formula; system; theory; remark; result
Cl at a subsurface interstitial site of the Al/Ru-terminated RuAl(110) surface; Cl areal density 1.3 nm⁻², energetically preferred site between 2.15 and 4.3 Å deep; rev-vdW-DF2; metastable, as a structure with a displaced host atom lies lower; "height of Cl above the clean surface's top atoms -3.20 Å; distance from Cl to the nearest Ru 2.18 Å; distance from Cl to the nearest Al 2.19 Å; Bader charge of Cl -0.99 e"
reaction 3 AlH3(N(CH3)3)(g) + 1/2 [Cu(Me-amd)]2(g) → CuAl2(s) + AlH2(Me-amd)(g) + 3 N(CH3)3(g) + 7/2 H2(g); Me-amd: N,N'-dimethylacetamidinate; optB88-vdW//rev-vdW-DF2; this method missed its lab check, putting depositions too far uphill; "reaction free energy with each gas at 1 bar (200 °C) -3.77 eV; reaction free energy with each gas at 1 bar (300 °C) -4.28 eV; reaction free energy with each gas at 1 bar (400 °C) -4.80 eV"
bare GaAs(110) slab; "etch step *GaCl2 + HCl(g) → *GaCl2-Cl + H (on 1 As), where Cl is shared with Ga (HCl splitting its H-Cl bond; once the site has reacted with 2 HCl), periodic slab with a lateral area of 1.35 nm²"; HSE06-D3(BJ)//r²SCAN+rVV10; not checked against measurements; "adsorption energy before reaction (negative if bound) -0.44 eV; reaction energy (from the separated reactants to the product) -0.87 eV"
m-Hf0.5Zr0.5O2 (001) slab in vacuum (P21/c, 6 cation layers); Hf/Zr alternating planes, 2×1 cell, bare surfaces, 2 Dy_Hf and 1 V_O per 53 Å² cell, dopants in the subsurface cation layer of the face whose vacuum level was lower before doping; r²SCAN on r²SCAN+rVV10 geometries; the same calculation in r2SCAN+rVV10 missed its lab check; segregation energy from the film's middle (negative if favorable) -0.062 eV per Dy